Relaxed structures from a DFT study of N on O's site near the interface of amorphous HfO2 on amorphous SiO2

They can include metastable forms and reference structures, such as a clean host or a free molecule. Learned potentials proposed many of the starting structures, and made any amorphous part.

A periodic cell (Hf40NO149Si35, net moment 1 μB), relaxed in r2SCAN:
225
Lattice="11 0 0 0 11 0 0 0 24.3671" pbc="T T T"
O 7.024 3.618 0.092
Hf 8.017 7.32 0.127
Si 8.01 2.318 0.172
Hf 3.223 10.75 0.303
O 0.724 8.616 0.437
O 1.121 3.247 0.545
O 7.068 1.176 0.935
Hf 4.304 7.596 0.918
O 9.334 2.752 1.038
Hf 10.561 4.687 1.106
O 6.225 8.048 1.231
Hf 10.773 10.233 1.18
O 1.481 0.283 1.287
O 8.725 5.786 1.366
O 9.025 8.687 1.401
Hf 7.287 10.048 1.506
O 3.932 0.837 1.904
O 9.15 0.137 2.019
O 3.319 9.255 1.96
Hf 2.255 2.193 2.076
O 0.567 6.007 2.244
O 4.321 3.278 2.387
O 3.411 6.729 2.484
Hf 5.725 1.887 2.659
O 5.794 10.726 2.921
O 7.448 2.924 2.954
O 0.253 9.172 2.957
O 0.364 1.822 3.092
Hf 9.32 1.902 3.092
O 1.994 3.938 3.096
O 9.881 4.112 3.175
Hf 7.866 4.935 3.166
Hf 1.693 7.707 3.277
O 7.585 9.181 3.344
O 5.891 5.475 3.403
Hf 3.872 4.956 3.496
Hf 9.402 8.345 3.455
Hf 3.699 10.473 3.576
O 2.588 1.089 3.971
Hf 0.435 5.046 4.204
O 8.38 6.71 4.23
O 8.218 0.58 4.378
O 10.943 7.154 4.441
O 5.442 1.617 4.63
O 2.199 6.064 4.629
O 2.779 8.784 4.612
Hf 6.657 10.18 4.844
Hf 1.095 1.876 5.1
O 9.991 2.212 5.17
O 4.004 3.903 5.269
O 7.627 4.369 5.311
O 4.652 10.217 5.324
Hf 6.593 6.236 5.36
O 9.297 9.096 5.39
O 6.154 8.264 5.468
O 1.367 3.814 5.588
O 4.495 6.356 5.562
O 0.351 0.111 5.892
O 10.194 5.26 5.911
Hf 9.249 0.279 6.096
Hf 9.818 7.247 6.25
Hf 4.251 8.334 6.205
Hf 4.499 2.221 6.288
Hf 9.074 3.605 6.434
Hf 2.845 5.188 6.47
O 2.532 1.576 6.644
O 7.307 10.663 6.714
O 7.952 6.709 6.947
O 0.465 8.098 7.087
O 8.469 1.815 7.166
Hf 0.779 10.065 7.539
O 4.919 0.589 7.595
O 5.996 2.848 7.565
O 3.303 6.93 7.632
O 0.071 3.034 7.763
O 1.22 5.531 7.797
O 3.475 3.75 7.873
O 9.781 10.378 7.939
O 4.983 8.742 8.14
O 2.659 9.563 8.052
Hf 6.887 1.004 8.181
O 8.867 4.349 8.284
O 5.728 5.755 8.255
Hf 1.856 2.269 8.471
Hf 1.614 7.317 8.695
O 0.841 0.573 8.948
Hf 7.772 6.062 8.881
Hf 10.791 4.598 9.014
O 9.766 6.672 8.974
Hf 4.21 10.523 9.064
Hf 5.165 3.953 9.191
Hf 4.85 7.22 9.433
O 3.403 1.47 9.548
O 6.266 10.523 9.548
O 0.454 8.913 9.631
O 8.441 1.183 9.689
O 6.873 7.585 9.857
Hf 10.076 10.934 9.93
O 1.258 3.411 10.08
O 7.054 4.542 10.056
O 5.91 2.289 10.211
O 0.78 6.069 10.25
O 2.955 7.256 10.253
Hf 7.982 2.901 10.698
O 9.097 9.3 10.749
O 9.81 3.792 10.792
O 4.636 5.352 10.762
Hf 10.373 7.585 10.769
N 3.703 4.166 10.914
Hf 7.075 9.377 10.961
O 4.979 8.607 11.15
O 4.01 10.86 11.275
Hf 4.13 1.988 11.45
O 10.609 1.046 11.451
O 8.813 6.555 11.585
Hf 2.416 5.753 11.655
Hf 0.321 2.838 11.763
Si 4.186 9.557 12.225
O 7.205 10.919 12.192
O 2.296 1.927 12.398
O 0.655 7.293 12.371
O 7.775 2.481 12.559
O 1.04 4.529 12.848
O 7.184 8.142 12.872
O 2.77 9.154 12.87
O 5.337 1.671 12.961
Si 6.893 1.224 13.102
Si 8.333 6.951 13.057
O 3.401 6.331 13.268
O 5.205 9.72 13.49
O 9.554 7.676 13.834
Si 1.743 1.573 13.915
O 0.406 2.502 13.926
Si 0.148 7.321 13.928
O 1.363 0.024 14.042
O 7.683 5.793 13.954
Si 6.25 8.682 14.156
Si 2.029 9.574 14.264
O 9.602 4.131 14.355
Si 0.256 4.317 14.441
O 7.337 0.942 14.63
Si 4.311 6.221 14.58
O 4.947 4.72 14.689
O 0.393 5.965 14.712
O 5.473 7.377 14.654
O 0.875 8.548 14.666
O 2.849 1.981 14.984
Si 8.354 4.839 15.098
O 7.28 9.384 15.183
O 3.112 9.604 15.447
O 7.179 3.898 15.725
Si 7.824 10.856 15.698
O 9.41 0.009 16.042
O 0.695 3.921 15.982
Si 5.576 3.954 15.989
O 3.5 6.445 15.974
O 5.01 2.456 16.254
O 8.91 5.75 16.316
Si 3.482 1.977 16.478
O 0.478 1.413 16.893
Si 3.474 9.972 16.968
O 7.179 0.146 17.141
O 3.276 0.552 17.188
Si 0.997 2.948 17.22
O 5.043 9.766 17.175
O 5.049 4.776 17.303
Si 10.113 0.658 17.37
O 2.609 2.978 17.4
Si 4.213 6.169 17.405
O 5.354 7.259 17.723
Si 8.978 5.782 17.924
O 2.655 9.046 17.992
O 9.247 1.801 18.148
Si 6.243 10.276 18.099
O 10.294 6.579 18.409
O 8.864 4.308 18.544
O 7.719 6.517 18.543
O 10.351 10.513 18.496
O 0.295 3.367 18.625
O 3.097 6.418 18.553
O 6.985 8.977 18.709
Si 6.491 7.449 18.841
Si 9.746 3.071 19.03
Si 2.663 7.89 19.132
O 5.871 0.2 19.365
O 1.192 7.782 19.716
Si 10.677 7.274 19.816
Si 9.84 10.199 20.012
O 9.789 8.592 20.162
O 5.943 7.062 20.31
O 3.681 8.364 20.316
O 8.373 10.806 20.309
Si 6.912 0.443 20.582
O 9.545 2.844 20.629
O 7.066 2.03 20.781
O 10.467 6.187 21.009
O 10.879 10.888 21.061
Si 4.701 7.501 21.245
Si 8.238 2.792 21.593
O 3.861 6.23 21.777
O 6.254 10.809 21.904
O 7.705 4.262 21.991
O 5.348 8.393 22.446
Si 0.389 0.293 22.537
O 1.021 7.494 22.508
O 0.96 1.827 22.558
Si 10.642 6.569 22.585
O 5.138 4.169 22.745
O 2.539 4.074 22.802
Si 3.817 5.09 22.943
O 1.69 10.252 22.896
O 8.474 1.988 23.003
O 9.384 7.418 23.102
Si 6.078 9.715 23.05
Si 6.639 4.57 23.185
Si 1.892 2.766 23.52
Si 1.576 8.644 23.46
O 10.791 5.326 23.613
O 6.734 6.105 23.596
O 10.362 10.958 23.71
O 7.472 9.37 23.814
O 3.139 8.607 23.888
O 3.023 1.78 24.156
O 3.886 5.888 24.344
O 5.182 10.314 24.273

A periodic cell (Hf40NO149Si35, charge +4, net moment 1 μB), relaxed in r2SCAN:
225
Lattice="11 0 0 0 11 0 0 0 24.3671" pbc="T T T"
Hf 8.031 7.313 0.034
Si 8.018 2.292 0.143
O 7.022 3.599 0.157
Hf 3.223 10.688 0.215
O 0.681 8.561 0.4
O 1.176 3.217 0.6
O 7.065 1.146 0.904
Hf 4.326 7.539 0.878
O 9.344 2.738 1.025
Hf 10.618 4.64 1.041
Hf 10.77 10.178 1.174
O 1.531 0.184 1.302
O 8.756 5.703 1.265
O 6.238 8.011 1.256
O 9.031 8.612 1.397
Hf 7.286 9.985 1.467
O 3.929 0.77 1.874
O 9.123 0.086 1.992
O 3.286 9.13 1.987
Hf 2.22 2.046 2.056
O 0.63 5.899 2.305
O 4.207 3.244 2.39
Hf 5.7 1.849 2.507
O 3.462 6.61 2.493
O 7.424 2.876 2.915
Hf 7.869 4.854 2.903
O 0.273 9.063 2.936
O 5.812 10.688 2.877
O 0.327 1.618 3.04
Hf 9.325 1.846 3.044
O 9.827 4.116 3.17
Hf 1.754 7.653 3.249
O 5.924 5.354 3.446
Hf 9.417 8.266 3.438
O 7.65 9.196 3.352
O 1.835 3.611 3.485
Hf 3.906 4.887 3.545
Hf 3.737 10.401 3.515
O 2.637 0.998 3.992
O 8.275 6.599 3.977
Hf 0.378 5.04 4.245
O 8.275 0.578 4.384
O 5.515 1.579 4.506
O 10.969 7.123 4.497
O 2.239 5.959 4.649
O 2.849 8.708 4.618
Hf 6.706 10.215 4.783
Hf 1.145 1.912 5.009
O 10.056 2.284 5.133
O 7.599 4.401 5.297
Hf 6.658 6.254 5.299
O 4.681 10.259 5.32
O 3.988 3.857 5.37
O 6.188 8.263 5.373
O 9.343 9.015 5.403
O 4.597 6.323 5.605
O 0.413 0.148 5.848
O 1.353 3.845 5.826
O 10.179 5.289 5.923
Hf 9.331 0.285 6.07
Hf 4.53 2.051 6.121
Hf 4.311 8.357 6.129
Hf 9.048 3.633 6.39
Hf 9.951 7.311 6.367
O 2.558 1.588 6.643
Hf 2.915 5.269 6.551
O 7.377 10.627 6.687
O 7.971 6.742 6.877
O 8.552 1.81 7.149
O 0.581 8.234 7.133
O 6.077 2.805 7.403
O 4.956 0.627 7.616
O 0.204 3.184 7.637
O 3.343 7.057 7.611
Hf 0.87 10.208 7.557
O 1.246 5.699 7.809
O 9.873 10.414 7.923
O 3.495 3.884 8.032
O 5.027 8.855 8.047
Hf 6.964 0.927 8.127
O 8.94 4.425 8.238
O 5.719 5.797 8.252
O 2.645 9.579 8.342
Hf 1.96 2.357 8.482
Hf 7.79 6.14 8.831
Hf 1.671 7.461 8.775
O 0.842 0.722 8.948
Hf 5.37 3.858 8.922
O 9.752 6.825 8.875
Hf 10.832 4.708 8.996
Hf 4.25 10.588 9.135
Hf 4.865 7.348 9.303
O 3.463 1.545 9.573
O 6.291 10.577 9.575
O 8.449 1.22 9.664
O 0.451 9.01 9.723
O 6.851 7.636 9.819
O 7.099 4.552 9.932
Hf 10.104 10.989 9.939
O 1.304 3.527 10.047
O 5.881 2.385 10.247
O 0.697 6.217 10.265
O 3.061 7.018 10.273
Hf 8.03 2.929 10.69
O 9.847 3.853 10.735
Hf 10.275 7.683 10.74
O 9.046 9.375 10.719
O 4.677 4.98 10.851
O 4.867 8.723 11.01
Hf 7.052 9.421 11.027
O 3.95 10.916 11.342
O 10.586 1.139 11.436
N 3.764 4.303 11.361
Hf 4.159 1.931 11.544
O 8.761 6.598 11.544
Hf 0.356 2.905 11.753
Hf 2.069 6.09 11.947
Si 4.117 9.554 12.225
O 7.226 10.969 12.204
O 2.302 2.024 12.405
O 0.547 7.39 12.448
O 7.801 2.536 12.541
O 7.1 8.13 12.841
O 0.944 4.631 12.853
O 2.703 9.125 12.859
O 5.388 1.69 13.008
Si 8.249 6.935 13.033
Si 6.962 1.274 13.14
O 3.372 6.413 13.351
O 5.179 9.696 13.433
O 9.434 7.691 13.844
Si 1.731 1.625 13.932
O 0.405 2.578 13.905
O 7.619 5.749 13.887
O 1.357 0.069 13.957
Si 0.01 7.397 14.048
Si 6.223 8.699 14.178
Si 1.974 9.616 14.273
O 9.552 4.161 14.399
Si 0.182 4.345 14.52
O 7.441 0.996 14.637
O 4.899 4.746 14.719
O 0.344 6.017 14.741
Si 4.296 6.256 14.675
O 5.467 7.401 14.705
O 0.768 8.645 14.689
O 2.841 1.988 14.993
Si 8.277 4.868 15.111
O 7.281 9.435 15.126
O 3.069 9.617 15.432
O 7.129 3.908 15.726
Si 7.859 10.876 15.709
O 0.668 3.944 16.021
Si 5.533 3.957 16.021
O 3.475 6.478 16.047
O 9.439 10.965 16.062
O 4.994 2.448 16.25
O 8.792 5.853 16.284
Si 3.473 1.969 16.502
O 0.478 1.413 16.884
Si 3.479 9.961 16.965
O 7.164 0.173 17.117
O 5.057 9.75 17.103
O 3.272 0.538 17.189
Si 0.988 2.942 17.252
O 5.008 4.763 17.336
Si 10.132 0.633 17.391
O 2.599 2.98 17.404
Si 4.195 6.165 17.48
O 5.351 7.242 17.769
Si 8.942 5.795 17.899
O 2.692 9.027 17.999
Si 6.247 10.257 18.054
O 9.245 1.763 18.156
O 8.88 4.278 18.404
O 10.268 6.591 18.359
O 10.368 10.49 18.518
O 3.089 6.412 18.628
O 7.705 6.459 18.636
O 7.037 8.965 18.616
O 0.29 3.341 18.656
Si 6.512 7.459 18.857
Si 9.723 3.064 19.001
Si 2.645 7.898 19.164
O 5.849 0.138 19.345
O 1.153 7.819 19.692
Si 10.654 7.269 19.774
Si 9.813 10.168 20.015
O 9.749 8.561 20.173
O 5.964 7.167 20.349
O 8.349 10.786 20.316
O 3.627 8.362 20.388
Si 6.877 0.401 20.566
O 9.475 2.879 20.6
O 7.006 1.989 20.801
O 10.491 6.145 20.954
O 10.839 10.854 21.09
Si 4.682 7.49 21.26
Si 8.185 2.777 21.566
O 3.896 6.168 21.757
O 6.21 10.744 21.887
O 7.657 4.237 22.024
Si 0.36 0.274 22.541
Si 10.684 6.513 22.517
O 1.053 7.445 22.476
O 5.3 8.324 22.538
O 0.921 1.812 22.594
O 2.517 4.041 22.802
O 5.109 4.1 22.823
Si 3.801 5.052 22.928
O 1.675 10.232 22.91
O 8.466 1.979 22.986
Si 6.061 9.667 23.04
O 9.414 7.335 23.06
Si 6.606 4.532 23.221
Si 1.557 8.605 23.435
Si 1.898 2.732 23.511
O 10.852 5.288 23.59
O 6.692 6.064 23.663
O 10.362 10.951 23.749
O 7.476 9.319 23.786
O 3.116 8.591 23.901
O 3.01 1.72 24.149
O 3.834 5.863 24.331
O 5.205 10.261 24.312

A periodic cell (Hf40NO149Si35, charge +2, net moment 1 μB), relaxed in r2SCAN:
225
Lattice="11 0 0 0 11 0 0 0 24.3671" pbc="T T T"
O 7.033 3.613 0.138
Hf 8.023 7.335 0.073
Si 8.025 2.309 0.171
Hf 3.211 10.722 0.291
O 0.712 8.585 0.426
O 1.126 3.237 0.546
O 7.083 1.161 0.937
Hf 4.319 7.585 0.903
O 9.344 2.756 1.047
Hf 10.62 4.677 1.077
O 6.237 8.04 1.249
Hf 10.772 10.198 1.178
O 1.485 0.251 1.323
O 8.728 5.742 1.305
O 9.025 8.652 1.409
Hf 7.293 10.017 1.507
O 3.934 0.811 1.904
O 9.163 0.125 2.026
O 3.297 9.218 1.986
Hf 2.256 2.161 2.059
O 0.575 6.005 2.268
O 4.335 3.264 2.353
O 3.451 6.701 2.495
Hf 5.732 1.854 2.601
O 5.802 10.696 2.91
O 7.451 2.903 2.954
Hf 7.868 4.902 2.983
O 0.249 9.115 2.958
O 0.375 1.839 3.095
Hf 9.332 1.885 3.083
O 2.004 3.922 3.098
O 9.844 4.147 3.18
Hf 1.722 7.694 3.271
O 5.943 5.426 3.449
O 7.623 9.185 3.363
Hf 3.856 4.906 3.463
Hf 9.407 8.282 3.464
Hf 3.706 10.462 3.57
O 2.613 1.094 3.985
O 8.288 6.625 4.068
Hf 0.43 5.043 4.226
O 8.239 0.573 4.387
O 10.944 7.125 4.49
O 5.466 1.585 4.587
O 2.225 6.048 4.633
O 2.789 8.772 4.633
Hf 6.676 10.187 4.828
Hf 1.109 1.888 5.096
O 10.004 2.233 5.164
O 4.016 3.899 5.269
O 7.594 4.402 5.295
O 4.666 10.22 5.331
Hf 6.589 6.246 5.357
O 6.16 8.251 5.438
O 9.315 9.021 5.411
O 1.383 3.824 5.607
O 4.548 6.352 5.622
O 0.373 0.116 5.869
O 10.188 5.255 5.923
Hf 9.281 0.278 6.093
Hf 4.511 2.168 6.22
Hf 4.252 8.348 6.198
Hf 9.894 7.256 6.345
Hf 9.034 3.622 6.4
Hf 2.857 5.191 6.481
O 2.546 1.573 6.652
O 7.343 10.633 6.711
O 7.957 6.721 6.896
O 0.543 8.149 7.105
O 8.504 1.807 7.161
O 6.05 2.824 7.474
Hf 0.834 10.118 7.538
O 4.941 0.596 7.595
O 3.324 6.945 7.65
O 0.113 3.037 7.787
O 1.229 5.577 7.795
O 3.499 3.77 7.902
O 9.836 10.389 7.933
O 5.014 8.757 8.108
O 2.683 9.551 8.12
Hf 6.925 0.966 8.158
O 8.895 4.383 8.249
O 5.755 5.749 8.217
Hf 1.89 2.296 8.484
Hf 1.634 7.355 8.728
Hf 7.769 6.084 8.846
O 9.753 6.767 8.88
O 0.886 0.594 8.966
Hf 10.808 4.608 8.988
Hf 5.27 3.867 9.07
Hf 4.239 10.534 9.079
Hf 4.837 7.231 9.38
O 3.462 1.504 9.545
O 6.278 10.531 9.549
O 8.46 1.175 9.675
O 0.464 8.944 9.668
O 6.845 7.578 9.849
Hf 10.108 10.942 9.93
O 7.094 4.521 9.994
O 1.33 3.474 10.092
O 5.932 2.295 10.21
O 0.715 6.122 10.246
O 2.969 7.186 10.29
O 4.63 5.226 10.571
Hf 8.027 2.892 10.686
Hf 10.316 7.618 10.729
O 9.075 9.323 10.724
O 9.845 3.806 10.759
Hf 7.061 9.38 10.977
N 3.72 4.333 11.062
O 4.925 8.657 11.078
O 3.977 10.887 11.299
O 10.621 1.087 11.433
Hf 4.14 1.952 11.465
O 8.785 6.563 11.553
Hf 0.351 2.866 11.759
Hf 2.182 5.944 11.838
Si 4.152 9.553 12.218
O 7.205 10.924 12.188
O 2.324 2.007 12.414
O 0.601 7.319 12.405
O 7.806 2.486 12.541
O 7.134 8.126 12.848
O 0.965 4.587 12.872
O 2.738 9.137 12.862
O 5.366 1.691 12.953
Si 8.286 6.936 13.033
Si 6.925 1.237 13.104
O 3.388 6.372 13.316
O 5.186 9.705 13.463
O 9.487 7.688 13.82
Si 1.75 1.61 13.93
O 0.411 2.538 13.919
O 7.653 5.764 13.914
O 1.379 0.056 13.989
Si 0.07 7.361 13.981
Si 6.237 8.689 14.16
Si 2.004 9.597 14.262
O 9.569 4.134 14.404
Si 0.207 4.334 14.493
O 7.37 0.961 14.623
Si 4.304 6.242 14.639
O 4.915 4.732 14.714
O 0.346 5.998 14.739
O 5.474 7.386 14.682
O 0.812 8.607 14.658
O 2.849 1.995 15.002
Si 8.307 4.857 15.113
O 7.282 9.405 15.149
O 3.081 9.605 15.444
O 7.147 3.906 15.733
Si 7.835 10.866 15.696
O 0.688 3.937 16.008
Si 5.549 3.955 16.016
O 3.489 6.47 16.021
O 9.418 10.994 16.047
O 5.001 2.451 16.269
O 8.828 5.818 16.305
Si 3.477 1.973 16.504
O 0.472 1.416 16.89
Si 3.474 9.964 16.969
O 7.165 0.16 17.122
O 5.047 9.756 17.143
O 3.27 0.542 17.193
Si 0.989 2.946 17.242
O 5.023 4.771 17.329
Si 10.115 0.648 17.379
O 2.6 2.975 17.418
Si 4.206 6.171 17.453
O 5.36 7.25 17.753
Si 8.954 5.792 17.916
O 2.673 9.036 18.003
Si 6.244 10.27 18.076
O 9.239 1.781 18.156
O 10.282 6.58 18.384
O 8.866 4.292 18.469
O 10.353 10.502 18.505
O 0.287 3.354 18.644
O 3.098 6.419 18.603
O 7.717 6.491 18.617
O 7.014 8.977 18.663
Si 6.504 7.461 18.86
Si 9.728 3.068 19.018
Si 2.653 7.897 19.158
O 5.863 0.175 19.355
O 1.169 7.801 19.706
Si 10.662 7.272 19.794
Si 9.824 10.184 20.013
O 9.763 8.576 20.163
O 5.951 7.128 20.34
O 8.36 10.798 20.319
O 3.647 8.368 20.367
Si 6.893 0.424 20.579
O 9.507 2.865 20.618
O 7.035 2.011 20.802
O 10.477 6.171 20.986
O 10.861 10.864 21.075
Si 4.689 7.503 21.266
Si 8.212 2.786 21.589
O 3.882 6.204 21.782
O 6.228 10.779 21.899
O 7.683 4.251 22.017
Si 0.375 0.281 22.538
O 1.039 7.482 22.49
O 5.323 8.364 22.508
O 0.949 1.815 22.562
Si 10.663 6.558 22.552
O 2.534 4.059 22.806
O 5.128 4.137 22.8
O 1.684 10.246 22.913
O 8.475 1.988 23.006
Si 3.814 5.075 22.95
O 9.401 7.4 23.077
Si 6.063 9.703 23.057
Si 6.628 4.553 23.216
Si 1.889 2.75 23.509
Si 1.571 8.63 23.452
O 10.82 5.331 23.61
O 6.718 6.089 23.635
O 10.363 10.953 23.73
O 7.47 9.358 23.81
O 3.13 8.607 23.904
O 3.004 1.759 24.175
O 5.183 10.298 24.3
O 3.866 5.881 24.354

A periodic cell (Hf40NO149Si35, charge +3), relaxed in r2SCAN:
225
Lattice="11 0 0 0 11 0 0 0 24.3671" pbc="T T T"
Hf 8.042 7.333 0.056
Si 8.057 2.302 0.173
O 7.061 3.612 0.19
Hf 3.214 10.709 0.253
O 0.702 8.57 0.406
O 1.161 3.239 0.548
O 7.099 1.146 0.911
Hf 4.338 7.578 0.872
O 9.38 2.754 1.044
Hf 10.657 4.687 1.078
O 8.777 5.722 1.247
Hf 10.783 10.185 1.176
O 1.51 0.226 1.34
O 6.255 8.049 1.261
O 9.037 8.634 1.417
Hf 7.316 10.001 1.5
O 3.936 0.798 1.879
O 9.182 0.134 2.011
Hf 2.264 2.143 2.039
O 3.308 9.187 1.972
O 4.306 3.243 2.322
O 0.595 6.006 2.318
Hf 5.743 1.839 2.514
O 3.46 6.67 2.47
O 7.465 2.874 2.911
Hf 7.856 4.869 2.875
O 5.81 10.681 2.864
O 0.27 9.071 2.957
O 0.393 1.779 3.1
Hf 9.363 1.888 3.075
O 1.962 3.854 3.176
O 9.849 4.159 3.18
Hf 1.745 7.654 3.247
O 5.931 5.404 3.363
O 7.693 9.257 3.388
Hf 3.859 4.877 3.45
Hf 9.428 8.271 3.479
Hf 3.723 10.45 3.528
O 8.271 6.618 3.939
O 2.706 1.129 4.022
Hf 0.413 5.031 4.286
O 8.315 0.607 4.395
O 5.59 1.546 4.518
O 2.238 6.025 4.629
O 10.938 7.093 4.565
O 2.824 8.762 4.614
Hf 6.697 10.274 4.811
Hf 1.147 1.929 5.06
O 10.041 2.339 5.19
O 4.003 3.849 5.249
O 7.565 4.42 5.188
Hf 6.626 6.293 5.229
O 6.166 8.291 5.321
O 4.663 10.283 5.323
O 9.351 8.99 5.448
O 4.601 6.325 5.595
O 1.384 3.837 5.711
O 0.408 0.157 5.817
O 10.176 5.241 6.047
Hf 9.323 0.297 6.111
Hf 4.533 2.066 6.093
Hf 4.294 8.355 6.113
Hf 8.922 3.662 6.351
Hf 9.936 7.305 6.421
Hf 2.892 5.205 6.479
O 2.537 1.498 6.691
O 7.404 10.638 6.685
O 7.919 6.681 6.87
O 8.55 1.837 7.165
O 0.597 8.226 7.162
O 6.055 2.859 7.259
Hf 0.958 10.215 7.507
O 4.968 0.638 7.604
O 3.352 7.028 7.593
O 1.268 5.674 7.806
O 3.51 3.783 7.874
O 9.984 10.404 7.914
O 5.061 8.848 7.991
O 0.268 3.086 8.094
Hf 6.964 1.009 8.174
O 8.837 4.347 8.302
O 5.679 5.763 8.292
O 2.698 9.515 8.349
Hf 2.045 2.313 8.481
O 9.709 6.806 8.844
Hf 1.7 7.43 8.772
Hf 5.357 3.802 8.924
Hf 10.77 4.761 8.931
Hf 7.72 6.115 8.851
O 1.012 0.612 9
Hf 4.296 10.587 9.143
Hf 4.845 7.36 9.257
O 6.325 10.533 9.529
O 8.62 1.147 9.626
O 3.636 1.602 9.578
O 6.296 2.237 9.802
O 6.821 7.633 9.818
O 0.493 8.935 9.772
Hf 10.207 10.926 9.937
O 7.014 4.607 10.059
O 0.693 6.171 10.258
O 3.108 6.89 10.284
O 1.79 3.51 10.383
Hf 8.163 2.962 10.5
O 4.171 4.055 10.638
O 10.063 3.803 10.671
Hf 10.282 7.636 10.745
O 9.068 9.34 10.711
O 4.799 8.785 10.942
Hf 7.074 9.421 10.986
N 2.957 4.042 11.284
O 3.908 10.979 11.33
O 10.674 1.058 11.46
Hf 3.972 2.054 11.571
O 8.742 6.571 11.552
Hf 0.382 2.806 11.883
Hf 2.084 6.023 11.944
Si 4.067 9.612 12.182
O 7.189 10.968 12.162
O 7.936 2.506 12.346
O 2.203 1.796 12.537
O 0.506 7.324 12.461
O 5.449 1.882 12.815
O 7.066 8.127 12.815
O 2.665 9.175 12.864
Si 6.986 1.348 12.991
O 0.898 4.579 12.975
Si 8.221 6.939 13.03
O 3.37 6.393 13.356
O 5.137 9.716 13.39
O 9.396 7.722 13.835
O 7.611 5.758 13.911
O 0.309 2.485 13.97
Si 10.964 7.369 14.045
Si 1.622 1.518 14.066
Si 6.19 8.735 14.131
O 1.234 10.979 14.175
Si 1.961 9.554 14.319
O 7.411 1.086 14.523
O 9.505 4.119 14.49
Si 0.133 4.354 14.559
O 4.884 4.763 14.745
Si 4.293 6.278 14.685
O 5.453 7.434 14.692
O 0.791 8.545 14.725
O 0.221 6.011 14.807
O 2.774 1.96 15.057
Si 8.239 4.878 15.149
O 7.237 9.515 15.06
O 3.081 9.562 15.457
Si 7.798 10.972 15.618
O 7.095 3.909 15.756
O 9.37 0.032 16.032
O 0.691 3.938 16.031
Si 5.501 3.959 16.041
O 3.495 6.508 16.073
O 4.949 2.453 16.261
O 8.718 5.881 16.327
Si 3.441 1.955 16.545
O 0.437 1.424 16.89
O 7.071 0.272 17.016
Si 3.48 9.938 16.983
O 5.055 9.728 17.115
O 3.267 0.513 17.215
Si 0.965 2.942 17.274
Si 10.078 0.649 17.374
O 4.987 4.757 17.364
O 2.572 2.95 17.47
Si 4.227 6.186 17.498
O 5.419 7.232 17.756
Si 8.926 5.804 17.932
O 2.701 9.028 18.042
Si 6.265 10.298 17.998
O 9.201 1.769 18.165
O 8.834 4.281 18.418
O 10.286 6.556 18.369
O 7.11 9.013 18.507
O 10.328 10.494 18.487
O 0.248 3.35 18.663
O 3.148 6.438 18.668
O 7.749 6.505 18.734
Si 6.559 7.531 18.847
Si 9.683 3.068 19.011
Si 2.656 7.904 19.209
O 5.882 0.144 19.317
O 1.156 7.794 19.696
Si 10.655 7.254 19.78
Si 9.817 10.167 20.002
O 9.756 8.559 20.149
O 5.985 7.336 20.342
O 8.357 10.781 20.324
O 3.596 8.378 20.459
Si 6.882 0.389 20.565
O 9.453 2.881 20.609
O 6.999 1.973 20.829
O 10.484 6.151 20.975
O 10.852 10.85 21.07
Si 4.702 7.524 21.289
Si 8.174 2.775 21.591
O 3.98 6.148 21.736
O 6.196 10.702 21.855
O 7.642 4.235 22.04
Si 0.367 0.278 22.529
Si 10.683 6.542 22.536
O 1.051 7.477 22.467
O 0.933 1.815 22.557
O 5.311 8.312 22.598
O 2.536 4.05 22.775
O 5.12 4.09 22.884
Si 3.82 5.058 22.933
O 1.68 10.247 22.907
O 8.479 1.988 23.006
O 9.411 7.373 23.06
Si 6.065 9.68 23.062
Si 6.618 4.537 23.262
Si 1.567 8.626 23.435
Si 1.894 2.745 23.487
O 10.87 5.333 23.613
O 6.703 6.073 23.687
O 10.371 10.951 23.737
O 7.485 9.354 23.802
O 3.123 8.613 23.897
O 3.001 1.74 24.15
O 3.825 5.898 24.317
O 5.19 10.302 24.296
